crystal	symmetry	system	theory	result
Cd2PbS2Te	I-4m2	-	GGA-PBEsol	lowest optical-branch frequency at the BZ center (negative for an imaginary mode) 11.95 1/cm
ordered Mg<sub>0.75</sub>Zn<sub>0.25</sub>O	Pmm2	+3% (001) biaxial strain	GGA-PBEsol	lowest optical-branch frequency at the BZ center (negative for an imaginary mode) 110.1 1/cm; lattice thermal conductivity (κ<sub>xx</sub> + κ<sub>yy</sub> + κ<sub>zz</sub>)/3 at 300 K 17.74 W/(m K); average κ<sub>L</sub> at 300 K (isotopically pure) 18.22 W/(m K)
In<sub>2</sub>GeO	I-42d	-	r²SCAN	lowest optical-branch frequency at the BZ center (negative for an imaginary mode) 51.50 1/cm
MgHfIrRh	F-43m	-	BEEF-vdW	lowest optical-branch frequency at the BZ center (negative for an imaginary mode) 146.8 1/cm